According to DFT-PBE, Mg₃SiTe (#161) has a magnetic moment per atom of 0.0 μB/atom.
At the DFT-PBE level, RbCaGaF6 (F-43m) shows a magnetic moment per atom of 0.0 μB/atom.
According to DFT-PBEsol, Pa2Ru3Si (R-3m) has a magnetic moment per atom of 0.0 μB/atom.
According to DFT-HSE06, InLaTe₂ (#38) has a magnetic moment per atom of 0.0 μB/atom.